Simulation summary

r2SCAN meta-GGA gives Ba5PtAs2O (Cmc21, No. 36) a non-SOC r2SCAN band gap of 1.02 eV. r2SCAN+rVV10 shifted to the HSE06 gap gives USe2Br2 (C2/m, No. 12) a calculated absorption onset relative to the band gap of 0.13 eV, a threshold energy for direct absorption of 10 per micrometer of 2.88 eV, an α_direct at λ = 589 nm of 0.00 per μm and an ideal solar cell efficiency for a 0.5 μm thick absorber with direct absorption only of 13.2 %. r2SCAN meta-GGA gives Sr2Au7Sb (P-4m2, No. 115) a volume-normalised absorption cross-section of a small spherical particle in water over 400–700 nm of 26 μm²/μm³ and a volume-normalised absorption cross-section of a small spherical particle in water over 700–1350 nm of 5.8 μm²/μm³. r2SCAN meta-GGA gives TiCoPdAl (F-43m) an unscreened intraband plasma energy of 2.42 eV, a lowest plasmon frequency of 15.81 eV, a solar absorptance αs (opaque) of 48 %, a visible light transmission (VLT) through a 10 nm film of 23 % and an average interband dielectric loss factor ε″ over the 800–2500 nm band of 31. r2SCAN meta-GGA gives Ti3Ir4Al (Pmma, No. 51) a Ti 3d PDOS at EF (states/eV/Ti atom) of 1.01, an Ir 5d PDOS at EF (states/eV/Ir atom) of 0.51 and an Al 3p PDOS at EF (states/eV/Al atom) of 0.17. r2SCAN shifted to the HSE06 gap gives Ba4PuN5 (I4, No. 79) a static refractive index n(0) of 2.68, a high-frequency dielectric constant of 7.19, a real part of the complex refractive index at 589 nm of 3.27, a long-wavelength birefringence of 0.230, a 589 nm birefringence of 0.329 and a threshold energy for direct absorption of 1 per micrometer of 1.99 eV. r2SCAN+rVV10 predicts that ordered Na0.8Li0.2Br (R-3m, No. 166) has a nearest-neighbour Li–Br distance of 2.80 Å and a nearest-neighbour Na–Br distance of 2.93 Å. r2SCAN meta-GGA predicts that La2Cu3Ga4Al (P-4m2, No. 115) has a La 5d orbital occupancy per atom of 2.2, a mean energy of the filled lanthanum 5d states measured from the Fermi level of -2.28 eV, a La 4f orbital occupancy per atom of 0.2, a mean energy of the filled lanthanum 4f states measured from the Fermi level of -1.69 eV, a Cu 3d orbital occupancy per atom of 9.7 and a mean energy of the filled copper 3d states measured from the Fermi level of -3.24 eV.